C-type O3Y2, substitutional Hf on the Y site paired with substitutional Ge on the Y site (HfY–GeY), charge -2, on the Y site with 6 O at 2.28 Å and the Y site with 6 O at 2.25 to 2.33 Å, atom: Ge with 2 O at 2.00 to 2.04 Å, part of the defect; PBEsol ΔSCF on r²SCAN geometries (remark: such values missed their lab check); Ge 2p XPS chemical shift vs. Ge on the Y site (q = +1) -3.55 eV
alpha-Al2O3, substitutional La on the Al site paired with substitutional Ge on the Al site (LaAl–GeAl), charge +1, atom: Ge with 6 O at 1.88 to 1.93 Å, part of the defect; r²SCAN ΔSCF (remark: such values missed their lab check); Ge 2p XPS chemical shift vs. Ge on the Al site (q = +1) -0.31 eV; initial-state contribution to the Ge 2p core-level shift relative to substitutional Ge on the Al site in charge state +1 -0.29 eV; final-state screening term in ΔE_B(Ge 2p) relative to Ge_Al(q = +1) -0.02 eV
Ge-I, Pd on a lattice site (PdGe), at the measured lattice, charge -2, atom: Ge with 1 Pd at 2.38 Å and 3 Ge at 2.43 to 2.46 Å, 2.4 Å from the defect; r²SCAN ΔSCF (remark: such values missed their lab check; the ground state's spin is unsure; one k-point can split like atoms by about 0.3 eV); Ge 2p XPS chemical shift relative to the defect-free host -1.06 eV; initial-state contribution to the Ge 2p core-level shift relative to the perfect crystal -1.01 eV; screening contribution to the Ge 2p binding-energy shift with respect to the pristine crystal -0.05 eV